Calculated properties

According to M06-2X, C11H20N2Se3 in P1 has a calculated direct band gap of 5.273 eV.
At the HSE06 level, H4Hg2N2BrCl in Pmm2 ((001)-plane biaxial strain: +2.4%) shows a calculated direct band gap of 3.567 eV, an orientationally averaged effective hole mass (harmonic average) of 0.897 m0, a strain energy of 3.071 meV/atom and an average in-plane stress (σxx + σyy)/2 (tensile > 0) of 1.173 GPa.
According to HSE06, Na3GaI4 in I4/mmm (-3% uniaxial deformation along [110]) has a calculated direct band gap of 2.596 eV, a strain energy of 1.930 meV/atom and a σ (uniaxial, tension positive) of -0.568 GPa.
At the HSE06 level, VMnFeSn in F-43m (remark: doubtful) shows a calculated direct band gap of 1.578 eV.
According to HSE06+D3, carbon dioxide-III in Cmce has a calculated direct band gap of 8.758 eV and an orientationally averaged effective hole mass (harmonic average) of 3.024 m0.
According to HSE06+D3(BJ), Na2La2AsCl5 in I4/mmm has a calculated direct band gap of 0.527 eV.
At the r2SCAN0 level, CsGeO6Cl in P312 (+1.6% uniaxial deformation along [11-20]) shows a calculated direct band gap of 5.359 eV.
At the PBEsol0 level, C5H3I2N in Fmm2 (external pressure of 1 GPa) shows a calculated direct band gap of 5.066 eV.
According to evGW@r2SCAN, Al6P3AsSb2 in P3m1 (with the lattice vectors of Ga6P3AsSb2) has a calculated direct band gap of 1.707 eV.
In experiments on AgInS2 (chalcopyrite, I-42d) at ambient pressure, the band gap is 1.9 eV (direct, at unspecified low temperature, electroreflectance). At the r2SCAN level, AgInS2 (silver indium sulfide) in R-3m (external pressure of 8 GPa) shows a calculated direct band gap of 0.427 eV.
According to DD-r2SCANH, NaAg2AlF6 in Fm-3m (external pressure of 6 GPa) has a calculated direct band gap of 7.082 eV.
At the GW (G0W0@r2SCAN) level, C4H8N2S3 in P21 (external pressure of 3 GPa) shows a calculated direct band gap of 3.206 eV.